According to hybrid DFT (HSE06), Ca1 Li2 Sn1 [Fm-3m, cubic] has a calculated least direct gap of 0.26 eV. According to r2SCAN+U, Cs3Mo2Br9 [P-3m1] has a calculated least direct gap of 2.80 eV. At the PBE0 level, Ba5 F32 Pb11 [Pm, monoclinic] shows a calculated least direct gap of 6.74 eV, a density of 7.21 g/cm³ and an energy above competing phases of 26 meV/atom. According to HSEsol, Br1 Cl3 Si2 Y4 [P3m1, trigonal] has a calculated least direct gap of 0.76 eV, a density of 3.63 g/cm³ and an energy above competing phases of 5 meV/atom.